First-principles data

At the WC level, a neutral Ga-on-In antisite ($\mathrm{Ga_{In}}$) in ScInGa$_{2}$N$_{4}$ (scandium indium gallium nitride) [R-3m, rhombohedral] (32-atom cell, from the pure elements) (remark: doubtful: it includes the strain energy of another functional's geometry) shows an E$_{f}$ of -0.6 eV.
At the BLYP level, Ti substituting for Ta (10-fold site) in Ta2Si [Pnma] (1 in 16) (remark: doubtful: it includes the strain energy of another functional's geometry) shows a substitutional energy of -0.5 eV.
At the r2SCAN+D3(BJ) level, a neutral As-on-Sb antisite ($\mathrm{As_{Sb}}$) (site 3 of 5) in In$_{7}$PAsSb$_{5}$ [P1, triclinic] (28-atom cell) shows a computed energy of the lowest unoccupied state relative to the highest occupied state of 0.000 eV.
At the optB88-vdW level, a neutral Zn-on-La antisite ($\mathrm{Zn_{La}}$) (site 1 of 2) in La$_{3}$ZnO$_{6}$ (lanthanum zinc oxide) [Cmc2$_{1}$, orthorhombic] (40-atom cell) shows an electronic DOS in a window of about ±0.4 eV centered on the Fermi energy of 0.948 states/eV per atom.
According to r2SCAN, substitutional vanadium in body-centered tetragonal indium (1 in 32) (remark: doubtful: the k-mesh, or the interpolation on it, may be too coarse) has an a-axis lattice constant of 3.200 Å and a unit cell dimension c of 5.019 Å.
At the r2SCAN level, the Mg-Pt-Al compound MgPtAl$_{5}$ [P4/mmm, tetragonal] shows an electronic DOS in a window of about ±0.4 eV centered on the Fermi energy of 0.311 states/eV per atom.
According to PET-OMat-S (machine-learned potential), Nb$_{3}$GaN (niobium gallium nitride) [Cmcm, orthorhombic] has a bulk modulus of 186 GPa.
At the MACE-MPA-0 (machine-learned potential) level, Fe substituting for Mn ($\mathrm{Fe_{Mn}}$) in LiCu$_{3}$MnSe$_{4}$ (lithium copper manganese selenide) [P-43m, cubic] (1 in 4) shows a substitutional energy of 0.4 eV.
At the r2SCAN level, a neutral N interstitial ($\mathrm{N_{i}}$) in Ta-W compound TaW [P-1, triclinic] (32-atom cell) shows an electronic DOS in a window of about ±0.4 eV centered on the Fermi energy of 0.575 states/eV per atom.
According to PBEsol, Fe substituting for Pt ($\mathrm{Fe_{Pt}}$) (site 2 of 2) in TiAl3-type VPt$_{3}$ (1 in 24) (remark: doubtful: the cells may be in different spin or electronic states, so their differences needn't come from the stated change) has a substitutional energy of 0.3 eV.
At the PBEsol level, the Mg-Zr-In compound MgZr$_{2}$In [I4/mmm, tetragonal] shows a Debye temperature from elastic constants of 290.9 K.
According to HSE06, the (11-20) surface of GeSi3C [R-3m] (7.2 Å film) (remark: doubtful: it includes the strain energy of another functional's geometry) has a surface energy per unit area of 1.2 J/m².
According to r2SCAN, Sc substituting for Gd ($\mathrm{Sc_{Gd}}$) in hexagonal gadolinium(III) oxide [P-3m1, trigonal] (1 in 12) (remark: doubtful: it includes the strain energy of another functional's geometry) has a substitutional energy of 0.2 eV.
According to rVV10, a two-dimensional crystal of InSbS [C2/m, monoclinic] (1 layer) has a computed band gap of 1.6 eV.
At the r2SCAN level, Ni substituting for vanadium ($\mathrm{Ni_{V}}$) in L12 VCo$_{3}$ (1 in 8) (remark: doubtful) shows a substitutional energy of -0.8 eV.
According to r2SCAN, KRb3Li4Te4 [I4mm] has a G$_{H}$ of 11.31 GPa, an E$_{VRH}$ of 28.45 GPa, an alloy formation enthalpy from the P4/nmm parent compounds RbLiTe and KLiTe of 2.179 meV per atom, a ν$_{VRH}$ of 0.258, a polycrystalline longitudinal sound velocity of 3.102 km/s and a transverse sound velocity v$_{t}$ of the polycrystalline aggregate of 1.772 km/s.
At the r2SCAN level, the (001) facet of potassium gold(III) chloride [P2$_{1}$/c, monoclinic] (18.1 Å film) shows a mean nearest-neighbor separation of 2.445 Å, a film thickness (nucleus to nucleus) of 16.56 Å and a shortest interatomic distance of 2.294 Å.
At the LDA level, a neutral Ca-on-Ag antisite ($\mathrm{Ca_{Ag}}$) in Ca-Ag compound Ca$_{2}$Ag [Pnma, orthorhombic] (24-atom cell, Ca-rich) (remark: doubtful: it includes the strain energy of another functional's geometry) shows an E$_{f}$ of 0.7 eV.
According to HSE06, the (10-10) surface of Ru2RhAl3 [P-3m1] (10.9 Å film) has a computed band gap of 0.0 eV.
At the LDA level, a film with its surfaces parallel to the (010) planes of Pd$_{6}$Cu$_{5}$Ge (palladium copper germanide) (about 13 Å thick (on the ordered crystal's own axes), with Pt for the outermost Cu) shows a WF of 5.8 eV.
At the r2SCAN+D3(BJ) level, As substituting for Se ($\mathrm{As_{Se}}$) in Mo$_{3}$VS$_{6}$Se$_{2}$ [Imm2, orthorhombic] (1 in 4) shows an a-axis lattice constant of 3.205 Å, a b-axis lattice constant of 24.34 Å, a unit cell dimension c of 5.562 Å, an average distance from the impurity site to the 3 nearest atoms of 2.533 Å and a change in average atomic volume of -0.970 %.
According to MS1, the (10-10) facet of Rb$_{2}$LiCrBr$_{6}$ (rubidium lithium chromium bromide) [P-3m1, trigonal] (12.6 Å film) has a maximum local spin moment of 2.958 μ_B.
According to r2SCAN+D3(BJ)-ATM, Cd$_{3}$HgZnS$_{5}$ (cadmium mercury zinc sulfide) [R3m, rhombohedral] has a hole effective mass (harmonic mean over directions) of 0.356 m₀.
According to r2SCAN, the (11-20) surface of HfInSe2 [R3m] (7.2 Å film) has a WF of 4.2 eV.
According to PET-OMat-S+D3(BJ) (machine-learned potential), a neutral N vacancy (site 3 of 3) in SrLa2P2N6 [P-1] (33-atom cell, from the pure elements) has an E$_{f}$ of 2.5 eV.
According to r2SCAN, Ga$_{2}$Se$_{2}$S$_{3}$ [Cm, monoclinic] has a mean atomic volume of 23 A^3/atom.
At the r2SCAN level, Au substituting for Mg ($\mathrm{Au_{Mg}}$) in MgHgZn$_{4}$Te$_{6}$ (magnesium mercury zinc telluride) [P3m1, trigonal] (1 in 4) (remark: doubtful: the moment doesn't fit the electron count, so bands are partly filled on this k-mesh) shows a cell spin magnetic moment of 0.556 μ_B and a maximum local spin moment of 0.091 μ_B.
According to r2SCAN+rVV10, the (010) surface of HfPtSi2 [Pmn21] (17.1 Å film) (remark: doubtful: it includes the strain energy of another functional's geometry) has a surface energy per unit area of 2.1 J/m².
According to HSE06, Hf substituting for Zr ($\mathrm{Hf_{Zr}}$) (8-fold site) in Zr$_{5}$Ge$_{3}$N [P6$_{3}$/mcm, hexagonal] (5% Hf) has an electronic DOS in a window of about ±0.4 eV centered on the Fermi energy of 0.344 states/eV per atom.
According to WC, the (100) surface of Sb4SeTe5 [Imm2] (6.5 Å film) (remark: doubtful: it includes the strain energy of another functional's geometry) has a surface energy per unit area of 0.3 J/m².
According to r2SCAN, the (10-10) surface of ZrRh3Zn2 [P-3m1] (11.3 Å film) has an electronic DOS in a window of about ±0.2 eV centered on the Fermi energy of 0.417 states/eV per atom.
According to HSE06, the La-Pd-Cu-Al compound La$_{2}$PdCu$_{3}$Al$_{4}$ [C222, orthorhombic] has an electronic DOS in a window of about ±0.4 eV centered on the Fermi energy of 0.548 states/eV per atom.